SnGe4Te5 (Cm, no. 8), uniaxial [100] strain of -1.2% | DFT (PBEsol) (remark: doubtful) | axial stress under uniaxial loading (tensile positive): -0.554 GPa
NiCu3Al4 (Pmmm, no. 47), uniaxial [100] strain of +3.6% | DFT (PBEsol) | axial stress under uniaxial loading (tensile positive): 1.043 GPa
wurtzite ZnS, uniaxial [0001] strain of +0.75% | rev-vdW-DF2 | axial stress under uniaxial loading (tensile positive): 0.693 GPa
Ge3N4 (P31c, no. 159), under uniaxial strain of -2.25% in the [1-100] direction, other dimensions fixed | DFT (PBEsol) | axial stress under uniaxial loading (tensile positive): -6.851 GPa
CdZn2O3 (Cm, no. 8), under uniaxial strain of +3% in the [100] direction, other dimensions fixed | DFT (PBEsol) | axial stress under uniaxial loading (tensile positive): 4.851 GPa
MgTiCo6C2 (P4/mmm, no. 123), under uniaxial strain of +2% in the [100] direction, other dimensions fixed | DFT (PBEsol) | axial stress under uniaxial loading (tensile positive): 8.377 GPa
AuCu6 (R-3m, no. 166), uniaxial [0001] strain of -1% | DFT (PBEsol) (remark: doubtful) | axial stress under uniaxial loading (tensile positive): -1.562 GPa
LiLaBi2 (P4/nmm, no. 129), under uniaxial strain of +1.5% in the [110] direction, other dimensions fixed | DFT (r2SCAN) | axial stress under uniaxial loading (tensile positive): 1.660 GPa
Si2CGe (P-4m2, no. 115), under uniaxial strain of +2% in the [110] direction, other dimensions fixed | DFT (r2SCAN) | axial stress under uniaxial loading (tensile positive): 4.645 GPa
SiGe5N8 (Pm, no. 6), uniaxial [010] strain of -1.5% | DFT (PBEsol) | axial stress under uniaxial loading (tensile positive): -6.085 GPa
Ge2BiSb3Te8 (Cm, no. 8), under uniaxial strain of +3% in the [010] direction, other dimensions fixed | SevenNet-l3i5 (machine-learned potential) | axial stress under uniaxial loading (tensile positive): 1.438 GPa
Au4InBi (R3), +3% uniaxial strain along [0001], other dimensions held | DFT (LDA) | axial stress under uniaxial loading (tensile positive): 4.188 GPa
BaSrScNbO6 (P4/nmm, no. 129), under uniaxial strain of -3.6% in the [110] direction, other dimensions fixed | DFT (PBE) | axial stress under uniaxial loading (tensile positive): -12.79 GPa
W2Mo3N5 (P-6m2), +0.8% uniaxial strain along [0001] | DFT (PBE) | axial stress under uniaxial loading (tensile positive): 4.319 GPa
GeSi5 (C2/m, no. 12), under uniaxial strain of -4.5% in the [010] direction, other dimensions fixed | DFT (LDA) | axial stress under uniaxial loading (tensile positive): -9.146 GPa
ScCu2PS2 (I4/mmm, no. 139), uniaxial [100] strain of -3% | DFT (PBEsol) (remark: doubtful) | axial stress under uniaxial loading (tensile positive): -2.828 GPa
GeSiO4 (P21, no. 4), uniaxial [100] strain of -3% | rigid-ion Morse (force field) | axial stress under uniaxial loading (tensile positive): -0.359 GPa
Cu3S2Se (P-6m2, no. 187), uniaxial [0001] strain of +1.2% | DFT (PBEsol) (remark: doubtful) | axial stress under uniaxial loading (tensile positive): 1.723 GPa
Pb2SSe (P4/nmm, no. 129), uniaxial [001] strain of -0.8% | DFT (PBEsol) | axial stress under uniaxial loading (tensile positive): -1.209 GPa
In5GaSb6 (Pm), +1.2% uniaxial strain along [010] | DFT (PBEsol) | axial stress under uniaxial loading (tensile positive): 0.657 GPa
FeI3O9 (P63), +2.4% uniaxial strain along [0001] | DFT (PBE) (remark: not the ground state) | axial stress under uniaxial loading (tensile positive): 0.469 GPa
TiRuIrAl (P4mm, no. 99), uniaxial [001] strain of +3% | DFT (r2SCAN) | axial stress under uniaxial loading (tensile positive): 10.27 GPa
rhombohedral BaTiO3 (R3m), -3.6% uniaxial strain along [1-100] | DFT (PBE) | axial stress under uniaxial loading (tensile positive): -7.172 GPa
chalcopyrite CuInSe2, uniaxial [001] strain of +1% | DFT (PBE) (remark: doubtful) | axial stress under uniaxial loading (tensile positive): 0.312 GPa
AgInSn2 (P-6m2, no. 187), uniaxial [11-20] strain of -3% | DFT (PBEsol) | axial stress under uniaxial loading (tensile positive): -0.407 GPa
CuIn3As2Se2 (P-4m2, no. 115), under uniaxial strain of +3% in the [110] direction, other dimensions fixed | DFT (PBEsol) (remark: doubtful) | axial stress under uniaxial loading (tensile positive): 2.258 GPa
Ga6SbBi5 (Cm, no. 8), uniaxial [010] strain of -3% | BLYP | axial stress under uniaxial loading (tensile positive): -1.426 GPa
LaYAl2O6 (R32, no. 155), under uniaxial strain of +3.6% in the [11-20] direction, other dimensions fixed | DFT (PBEsol) | axial stress under uniaxial loading (tensile positive): 11.41 GPa
MgAg2In (Fm-3m, no. 225), under uniaxial strain of -4.5% in the [111] direction, other dimensions fixed | DFT (PBEsol) | axial stress under uniaxial loading (tensile positive): -9.300 GPa
CoCu (P-6m2), -0.8% uniaxial strain along [11-20] | DFT (PBEsol) (remark: doubtful) | axial stress under uniaxial loading (tensile positive): -1.772 GPa
SnSi7 (Cm), +4.5% uniaxial strain along [100], other dimensions held | DFT (r2SCAN) | axial stress under uniaxial loading (tensile positive): 7.182 GPa
Nd2Li3Ag (R-3m, no. 166), uniaxial [0001] strain of +3% | DFT (PBEsol) | axial stress under uniaxial loading (tensile positive): 1.290 GPa